Simulation summary

- Fe (iron) (Im-3m), substitutional Ni on the Fe site at the 1/2⟨111⟩ edge dislocation, Burgers vector b = 1/2⟨111⟩, ξ = ⟨112⟩, glide on (110), linear defect density of 1 per 7.0 Å: RPBE (remark: functionals differ widely in iron) Hirshfeld μ(Ni), core site 0.81 Bohr magnetons
- Mg at the grain boundary of a Σ3 (110) twist bicrystal of bcc Mo, substituted for Mo, areal solute concentration 2.37 atoms/nm²: r²SCAN (remark: the solute's site lies off the boundary plane) smallest distance between an magnesium atom and any molybdenum atom 2.72 Å, net Bader charge of the Mg solute atom 1.55 e, expansion normal to the boundary relative to the clean boundary 0.01 Å
- amorphous In-Zn mixed oxide with a molar In-to-Zn ratio of 1:2, O atom (bonded to 4 Zn; 1.80 Å from the defect) at interstitial H (charge -1; as a hydroxyl; nearest metals Zn at 2.2 Å, Zn at 2.2 Å, Zn at 2.6 Å, In at 2.7 Å and In at 2.9 Å): r²SCAN (remark: not checked against measurements; a learned potential made the glass; it may ionize in a larger cell; metals trap two of the electrons, and in HSE06 such forms are almost never as stable as charge +1; without the cell's charged background, about 0.2 eV higher per unit of positive charge; with the core hole its sign may differ) initial-state chemical shift of the O 1s binding energy from its mean in the defect-free film 0.36 eV, O 1s binding energy shift in the initial-state approximation, relative to the same atom without the defect 0.54 eV
- zinc-blende GaAs (F-43m), As on Ga's site next to interstitial H, charge 0, spin 1/2, about C3v symmetry, nucleus: As with 3 Ga at 2.43 Å, 4.06 Å from the atom with the most spin: r2SCAN on HSE06 geometries (remark: this charge is never the stable one) net unpaired spin inside the atomic Voronoi polyhedron 0.076 electrons
- a single Zn adatom at a close-packed step of Au(100): transition-state theory on RPBE with r2SCAN+rVV10's prefactor (remark: the same calculation in r2SCAN+rVV10 missed its lab check on barriers) hop frequency per pathway along the bottom of the step at 25 °C 700000 s⁻¹, hop frequency per pathway along the bottom of the step at 100 °C 1.6e+07 s⁻¹, hop frequency per pathway along the bottom of the step at 250 °C 6e+08 s⁻¹, hop frequency per pathway along the bottom of the step at 400 °C 4.4e+09 s⁻¹
- polar orthorhombic (Pca21) Hf0.5Zr0.5O2 with Ce on 12.5% of the cation sites, clamped to the polar phase's (111) plane at 0% biaxial strain, in its own lowest orientation, one quasi-random Hf14Zr14Ce4O64 cell: r2SCAN+rVV10 ECN of Ce 6.8, mean interatomic distance from Ce to its bonded neighbors 2.271 Å, ECN of Hf 6.8, mean interatomic distance from Hf to its bonded neighbors 2.138 Å, ECN of Zr 6.7, mean interatomic distance from Zr to its bonded neighbors 2.149 Å
- bare bixbyite-type Y2O3(111), reaction YCl3(py)* + pyridine(g) → YCl3(py)2* (py = pyridine) at a top Y atom (originally bonded to 5 O), 1.94 nm² surface cell: r2SCAN+rVV10 (remark: not checked against measurements; a state may be metastable) reaction energy of the ligand's uptake -0.61 eV
- C on O's site with added H near the interface of amorphous Al2O3 on amorphous In3GaZn2O8, 0.3 Å into the amorphous Al2O3 from interface 1: r²SCAN (remark: one site in one model; one charge is only metastable; the glass itself may hold the carrier; the passivant doesn't stay bonded at the defect; includes a wider rearrangement of the stack; an unsure charge correction; its depth differs with its charge; the same calculation in HSE06 missed its lab check) trap energy E_T − E_V for the +5/+3 transition, with respect to the a-In3GaZn2O8 valence band 1.91 eV
- gaseous CH2CNCCH: PBE0-D3(BJ) permanent dipole moment 1.26 D, highest occupied molecular orbital energy -6.96 eV, calculated H-L gap 5.58 eV, zero-point correction 140.1 kJ mol⁻¹, molar entropy in the standard state at 298 K 298 J/(mol K)
- Cu2O (cuprous oxide) (Pn-3m), N substituting for O, M_tot = 2 μ_B at q = +1, M_tot = 1 μ_B at q = 0: DD-r2SCAN (remark: the carrier changes its orbital on the way; from an extrapolated curve; such barriers missed their lab check, and real ones can be far lower) classical hole trapping barrier from configuration-coordinate potential energy curves, defect charge 0 before capture 0.01 eV
- gaseous BEtCl2, name: dichloro(ethyl)borane: binary-encounter-Bethe (BEB) theory on G0W0 levels//ωB97X-D3(BJ) (remark: this method missed its lab check) maximum total electron-impact ionization cross section 14.4 Å²
- bare monoclinic ZrO2(-111), Hf atom (in C4H12HfN2; bonded to 2 N, and to 3 O of the surface) of the adsorbed product of the step Hf(NMe2)3* → Hf(NMe2)2* + NMe2* (earlier: Hf(NMe2)4 dissociates at its bond to NMe2), coverage 0.75 per nm²: r2SCAN on r2SCAN+rVV10 geometries (remark: the product may have lower forms) initial-state Bader charge of Hf (no core hole) 2.44 e, net Bader charge of the core-ionized hafnium atom, core-hole charge included 2.48 e, gain in QTAIM electron population of the adsorbate due to the core hole (exaggerates the charge transfer) 0.49
- ordered Hf0.5Zr0.5O2 (Pc), La–Ti complex (La_Zr–Ti_Hf), polar orthorhombic phase, Hf and Zr in alternate (001) planes, charge -2, spin 1/2, about C1 symmetry, nucleus: La with 8 O at 2.21 to 2.83 Å, part of the defect, 3.58 Å from the atom with the most spin: r2SCAN on HSE06 geometries (remark: hardly checked against measurements for such a metal; the isotropic part lacks core polarization) ¹³⁹La isotropic hyperfine coupling constant -5.08 MHz, ¹³⁹La dipolar hyperfine term A_dip (A∥ = A_iso + 2A_dip) 0.35 MHz
- SiClN(CH3)2_ad → SiN(CH3)2_ad + Cl_ad on RhSi(011) (MnP-type, Si-terminated, axes b < a < c): harmonic transition-state theory on r2SCAN+rVV10//rev-vdW-DF2 (remark: the same calculation in rev-vdW-DF2 missed its lab check on barriers) lg(k_fwd/s⁻¹) at 200 °C 4.9, lg(k_fwd/s⁻¹) at 300 °C 6.2, lg(k_fwd/s⁻¹) at 400 °C 7.2, lg(k_rev/s⁻¹) at 300 °C, site-normalised, unit coverages 9.5
- Ge(111), with one Br on each top Ge atom, etch step (*Ge)2GeBr2 → the surface without it + GeBr2(g) (GeBr2 leaving; once the site has reacted with 1 HBr), 1.25 nm² cell: r2SCAN+rVV10 (remark: includes the relief of any strain from the step before; includes the strain of a crowded layer; its k-points omit Γ, so the gap may be too wide) top of the slab's occupied states relative to vacuum at the end of the step, with any evolved gas removed -5.93 eV, position of the slab's lowest empty electronic level after the step and loss of any gaseous product (vacuum level set to zero) -5.59 eV
- BN (boron nitride) (F-43m), Mg–H complex (Mg_B–H_i), charge 0, atom: N with 1 H at 0.99 Å, 3 B at 1.59 to 1.60 Å and 1 Mg at 1.84 Å, 1.0 Å from the defect: HSE06 ΔSCF on r2SCAN geometries (remark: such values missed their lab check) N 1s XPS chemical shift relative to the defect-free host 0.62 eV
- free-standing HfO2 slab (parent phase: polar orthorhombic Pca21, orientation: (011), cation layers: 8), polar axis along c, 1×2 cell, OH⁻ added to the positive face and H⁺ to the negative face, 1 of each per 74 Å² cell: one-shot HSE06 on r2SCAN+rVV10 orbitals and geometries (remark: not checked against measurements; includes the effect of the field from its faces' net charge; the bare film is only metastable) reaction energy relative to the bare film per pair of charges added to the surfaces, with uptake of H2O (negative if favorable) -3.432 eV
- pristine AlN (10-10) facet, surface N atom (bonded to 3 Al, and to C of the adsorbate; 0.1 Å above the adsorbate-free surface's top heavy atom) beside intact adsorbed W(CO)6, θ = 1.08 nm⁻²: r2SCAN on r2SCAN+rVV10 geometries (remark: at best metastable, as a reacted form is lower; a bond of the surface opens) initial-state Bader charge of N (no core hole) -1.94 e, net Bader charge of the core-ionized nitrogen atom, core-hole charge included -1.56 e
- bare (010) β-Ga2O3, C atom (in C4F5; bonded to 2 F and C, and to Ga of the surface) of reacted hexafluorobutadiene (split into F (on Ga) and C4F5 (on Ga and O)), θ = 0.73 nm⁻²: PBEsol ΔSCF on r2SCAN+rVV10 geometries (remark: not checked against measurements; the surface is metastable, as it has a lower form; other products may be lower) C 1s CLS vs. the C site with 2 F and one C as bonded neighbors in gas-phase C4F6 -2.05 eV
- symmetrically dimerized bare diamond(100)(2×1) surface, C atom (in C8H23HfN4; bonded to 3 H and N; one of 7 alike) of reacted Hf(NMe2)4 (split into C8H23HfN4 (on C) and H (on C)), θ = 0.99 nm⁻²: HSE06 ΔSCF on r2SCAN+rVV10 geometries (remark: its lab check passed, but had no case like this; other products may be lower) C 1s core ionization energy (relative to the vacuum level of the surface with no adsorbate, calibrated using one experimental peak) 291.02 eV, XPS chemical shift of C 1s from the substrate component 0.02 eV
- reaction Ru(C6H6)(chd)* → Ru(C6H6)* + chd* on Ru(10-15) precovered with 5.9 O per nm², 1.69 nm² cell, chd: 1,3-cyclohexadiene: harmonic transition-state theory on RPBE//rev-vdW-DF2 (remark: the layer rearranges into a higher form than its reference, and a lower one may exist; an adsorbate's ring lies on the surface, and has nearly left its metal; the barrier may be far too high, as the path may not begin at the reactant's lowest pose; the search may have missed a lower arrangement of the layer; no saddle was found on the path; may be too fast, as any rise to the separated fragments isn't counted) lg(k_fwd/s⁻¹) at 200 °C 12.7, lg(k_fwd/s⁻¹) at 300 °C 13.1, lg(k_fwd/s⁻¹) at 400 °C 13.1
- gaseous SeMe(NCO), name: (isocyanato)(methyl)selenium: G0W0@ωB97X-D3(BJ)//ωB97X-D3(BJ) (remark: not checked against measurements) negative of the energy of occupied level 10 relative to vacuum, counted from the highest, degenerate levels grouped 21.7 eV, negative of the energy of occupied level 11 relative to vacuum, counted from the highest, degenerate levels grouped 24.7 eV, negative of the energy of occupied level 12 relative to vacuum, counted from the highest, degenerate levels grouped 29.2 eV, negative of the energy of occupied level 13 relative to vacuum, counted from the highest, degenerate levels grouped 33.9 eV
- gaseous TiF4(OH2), name: aquatetrafluorotitanium: binary-encounter-Bethe (BEB) theory on G0W0 levels//ωB97X-D3(BJ) (remark: not checked against measurements) maximum total electron-impact ionization cross section 10.3 Å², electron energy at which the ionization cross section peaks 112 eV
- gas-phase dissociation V(tBu)Cl3 → V(tBu)Cl2 + Cl: PBE0-D3(BJ)//ωB97X-D3(BJ) (remark: not checked against measurements) bond cleavage energy at 0 K 3.43 eV